The (021) surface plane of Hf1 Zr2 (Cmcm, no. 63) was studied in DFT (r2SCAN), where its WF equals 3.82 eV.